DFT results

## Sr2F3Cl (space group R3m), (11-20) surface, 8.3 Å film
PBE+D3(BJ) results
EA: 1.41 eV

## PdSeO3 (space group P21/m), sheet, 1 layer
optB88-vdW results
EA: 4.30 eV

## WMoSe4 (space group Pmma, No. 51), two-dimensional crystal, 1 layer
PBE0@PBE results
EA: 2.98 eV

## WMoSSe3 (space group Cm, No. 8), two-dimensional crystal, 2 layers
LDA results
remark: doubtful
EA: 4.45 eV

## Sb2Se3 (space group Pnma), sheet, 1 layer
LDA results
EA: 4.45 eV
experiment: Sb2Se3 (Pnma): electron affinity 4.15 eV

## B6P (0001) surface (space group R-3m, No. 166), 7.9 Å film
HSE06 results
EA: 3.93 eV

## ScIn3Te4, (100)-oriented slab, about 8 Å thick, with Se for the outermost Te
PW91 results
EA: 4.64 eV

## SnSi2Ge3 (100) surface (space group I-4m2, No. 119), 4.0 Å film, hydrogen-capped
PBEsol results
EA: 3.28 eV

## CdZnS2 (space group R3m), (11-20) surface, 3.9 Å film
HSE06@PBE results
EA: 3.36 eV

## SrCd2As2 (space group P-3m1), (0001) surface, 7.3 Å film
PBE+D3 results
EA: 3.81 eV

## Ge (001) surface, 5.8 Å film, hydrogen-capped
rSCAN results
EA: 3.28 eV

## Sn3Si (11-20) surface (space group P3m1, No. 156), 8.8 Å film, hydrogen-capped
PBE+D3(BJ) results
EA: 3.50 eV